Calculated properties

1. ZrAl in Cmcm, orthorhombic: RPBE (remark: not checked against measurements) Schottky formation energy per f.u. (isolated vacancies) 4.76 eV, E_f of an antisite pair at infinite separation 2.42 eV, formation energy of an Zr Frenkel pair (isolated vacancy and interstitial) 6.38 eV, formation energy of an Al Frenkel pair (isolated vacancy and interstitial) 4.51 eV
2. PdAl in P2_13, cubic: PBEsol (remark: not checked against measurements) Schottky formation energy per f.u. (isolated vacancies) 3.61 eV, E_f of an antisite pair at infinite separation 3.18 eV, formation energy of an Pd Frenkel pair (isolated vacancy and interstitial) 5.14 eV, formation energy of an Al Frenkel pair (isolated vacancy and interstitial) 5.79 eV